Calculated properties

InGaZnO4 in the amorphous phase, In atom (bonded to 5 O; 3.42 Å from the defect) at an O vacancy holding one H (charge -1; as H on metal; the missing O was bonded to 2 Ga and 1 Zn; nearest metals Ga at 1.4 Å, Zn at 1.9 Å, Ga at 2.3 Å, Ga at 3.0 Å and Zn at 3.4 Å) by LAK on r²SCAN geometries (remark: such values missed their lab check, which had only other elements; a learned potential made the glass; it may ionize in a larger cell; metals trap two of the electrons, and in HSE06 such forms are almost never as stable as charge +1) → indium-115 quadrupolar coupling C_Q 140 MHz
monoclinic HfO2, defect pair of a Sr dopant on a Hf site and a Si dopant on a Hf site (SrHf–SiHf), charge -1, spin 1/2, about C1 symmetry, nucleus: Hf with 7 O at 2.05 to 2.23 Å, 2.16 Å from the atom with the most spin by DD-PBE0 on HSE06 geometries (remark: this charge is never the stable one) → integrated spin magnetization in the atom's Voronoi volume -0.005 electrons
interstitial H near the interface of amorphous Al2O3 on bixbyite In2O3(001), 0.6 Å into the amorphous Al2O3 from interface 2, bonded to 1 O at charge +1, bonded to 2 Al at charge -1, Fermi level at the VBM of bixbyite In2O3, against H2 molecules by HISS (remark: one site in one model; not checked against measurements) → E_f (q = +1) -4.08 eV, E_f (q = 0) 2.42 eV
gas-phase reaction RhF6 + CH3OH → Rh(CH3O)F5 + HF by transition-state theory with Eckart tunneling on PBE0-D3(BJ)//ωB97X-D3(BJ) (remark: the same calculation in ωB97M-V missed its lab check on rates; in ωB97M-V at 300 °C it's limited by collisions, so only an upper bound; a structure keeps a stray imaginary mode; needs a change of spin, so may be far slower; overstated, as the saddle lies below the reactants) → log₁₀ of the high-pressure limiting rate coefficient in cm³ molecule⁻¹ s⁻¹ for the quartet channel at 100 °C -9.4, log₁₀ of the high-pressure limiting rate coefficient in cm³ molecule⁻¹ s⁻¹ for the quartet channel at 200 °C -9.5, log₁₀ of the high-pressure limiting rate coefficient in cm³ molecule⁻¹ s⁻¹ for the quartet channel at 300 °C -9.7, log₁₀ of the high-pressure limiting rate coefficient in cm³ molecule⁻¹ s⁻¹ for the quartet channel at 400 °C -9.9
wurtzite GaN, defect pair of a Sc dopant on a Ga site and a B dopant on a Ga site (ScGa–BGa), charge +1, spin 1/2, about Cs symmetry, nucleus: Ga with 4 N at 1.92 to 2.03 Å, 5.22 Å from the atom with the most spin, mean of 2 alike by hybrid DFT (HSE06) (remark: the isotropic part lacks core polarization) → smallest-magnitude principal value of the ⁶⁹Ga hyperfine tensor -7.72 MHz, intermediate-magnitude principal value of the ⁶⁹Ga hyperfine tensor -10.2 MHz, gallium-69 hyperfine parameter along the principal axis of strongest coupling -10.3 MHz
α-cristobalite SiO2(101) with a single-silanol density of 4.9 nm⁻², band of the Hf-N stretch of N bonded to two C and Hf (mixed with the rock of CH3 bonded to N; symmetric N-C stretch of CH3 bonded to N; the higher in wavenumber of 2 such; one mode per cell) at the reacting site after the step O-H* + HfCp(NMe2)3 → O-Hf(C5H5)(NMe2)2* + HNMe2, 1.6 nm² surface cell by DFT (PBEsol) (remark: such values missed their lab check in r2SCAN+rVV10; the product may have lower forms) → wave number (harmonic) 528 cm⁻¹
h-BN in P6_3/mmc, defect pair of a Be dopant on a B site and a Be dopant on a B site (BeB–BeB), at the measured lattice, charge -1, spin 1/2, about C2 symmetry, nucleus: B with 3 N at 1.41 to 1.47 Å, 2.86 Å from the atom with the most spin, mean of 2 alike by DD-PBE0 on HSE06 geometries → a_iso(¹¹B) -2.93 MHz, dipolar hyperfine coupling T of ¹¹B (A∥ = a_iso + 2T) 0.58 MHz, C_Q(¹¹B) 3.76 MHz, integrated spin magnetization in the atom's Voronoi volume 0.004 electrons
zinc-blende SZn, interstitial Pt atom (Pt_i) by r²SCAN with HSE06 band edges (remark: a lower state may be missing; spin-orbit coupling matters here, and is left out; less sure for a partly filled d or f shell; the host's gap may be too narrow) → (+/2+) charge transition level above the VBM 0.36 eV, (+/2+) charge transition level below the CBM 3.02 eV, (0/+) charge transition level above the VBM 0.86 eV, (0/+) charge transition level below the CBM 2.51 eV